First-principles data

compound	symmetry	functional	result	lab value
monoclinic HfO2	No. 14	r2SCAN meta-GGA	crystal density 10.10 g/cc; cohesive energy of the solid 7.82 eV per atom	density = 10.108 g/cm³ (monoclinic, baddeleyite type, 298 K, X-ray density), cohesive energy = 7.6959 eV per atom (monoclinic, 0 K)
Li2HfN2	P-3m1	r2SCAN meta-GGA	crystal density 7.41 g/cc; energy relative to the most stable decomposition products -111 meV per atom; cohesive energy of the solid 5.18 eV per atom	-
Ba2Zr2CdAl7	P-3m1	r2SCAN meta-GGA	crystal density 3.91 g/cc; cohesive energy of the solid 3.82 eV per atom; electronic DOS g(E_F) 0.56 per eV per atom	-
InAlWO6 (indium aluminum tungsten oxide)	No. 150	r2SCAN+rVV10	crystal density 7.21 g/cc; energy relative to the most stable decomposition products 16 meV per atom; cohesive energy of the solid 6.04 eV per atom	-
Pa2SnO6	Cmcm	r2SCAN meta-GGA	crystal density 8.09 g/cc; energy relative to the most stable decomposition products 51 meV per atom; cohesive energy of the solid 6.93 eV per atom	-
B2 LaZn	-	r2SCAN meta-GGA	crystal density 6.42 g/cc; energy relative to the most stable decomposition products -8 meV per atom; cohesive energy of the solid 3.03 eV per atom; electronic DOS g(E_F) 0.98 per eV per atom	-
Pb2TaF9 (lead tantalum fluoride)	No. 198	r2SCAN+rVV10	crystal density 5.63 g/cc; energy relative to the most stable decomposition products 89 meV per atom; cohesive energy of the solid 4.86 eV per atom	-
Lu2Nb3N	P4/nmm	r2SCAN meta-GGA	crystal density 9.84 g/cc; energy relative to the most stable decomposition products 37 meV per atom; cohesive energy of the solid 6.11 eV per atom; electronic DOS g(E_F) 0.96 per eV per atom	-
Li2CaTiO4 (lithium calcium titanium oxide)	No. 152	r2SCAN meta-GGA	crystal density 2.92 g/cc; energy relative to the most stable decomposition products 46 meV per atom; cohesive energy of the solid 5.57 eV per atom	-
Ti2TaO2N	No. 187	r2SCAN meta-GGA	crystal density 8.42 g/cc; energy relative to the most stable decomposition products 71 meV per atom; cohesive energy of the solid 6.93 eV per atom; electronic DOS g(E_F) 0.14 per eV per atom	-
VO(AsO4)	P4/n	r2SCAN+rVV10	crystal density 4.27 g/cc; energy relative to the most stable decomposition products -21 meV per atom; cohesive energy of the solid 5.08 eV per atom	-
KBiO(SO4)	No. 82	r2SCAN meta-GGA	crystal density 3.69 g/cc; energy relative to the most stable decomposition products 100 meV per atom; cohesive energy of the solid 4.14 eV per atom	-
NiGa16Sn7O40	Pmm2	DFT (PBEsol)	crystal density 5.84 g/cc; energy relative to the most stable decomposition products 83 meV per atom	-
CoGe (cobalt germanide)	No. 62	r2SCAN meta-GGA	crystal density 8.37 g/cc; energy relative to the most stable decomposition products -83 meV per atom; cohesive energy of the solid 4.41 eV per atom	CoGe (Ni3Sn4 type, C2/m): density = 8.24 g/cm³ (pycnometric)
Sc2Ti8C9 (scandium titanium carbide)	No. 12	r2SCAN meta-GGA	crystal density 4.54 g/cc; energy relative to the most stable decomposition products 10 meV per atom; cohesive energy of the solid 6.91 eV per atom; electronic DOS g(E_F) 0.16 per eV per atom	-
BaIrSi (barium iridium silicide)	No. 64	r2SCAN meta-GGA	crystal density 7.51 g/cc; energy relative to the most stable decomposition products -38 meV per atom; cohesive energy of the solid 5.45 eV per atom; electronic DOS g(E_F) 0.36 per eV per atom	-